- splitting of surface-bound BH into adsorbed boron and hydrogen atoms on Ru(0001): optB88-vdW//rev-vdW-DF2 (remark: not checked against measurements) reaction energy with each species adsorbed separately 0.00 eV